crystal & symmetry & case & functional & maximum local spin moment [μ_B] \\
\hline
MgCoCrS4 & Imma & P substituting for S (next to 2 Co, 1 Cr and 1 Mg), 1 in 16 & r²SCAN & 2.857 \\